- HfZrN2 in P-3m1, neutral N interstitial, 32-atom supercell, referenced to the pure elements: PBEsol defect formation energy 2.92 eV
- InAlN2 in R-3m, neutral In-on-Al antisite defect, 28-atom supercell, referenced to the pure elements: TPSS (remark: doubtful: it includes the strain energy of another functional's geometry) defect formation energy 3.68 eV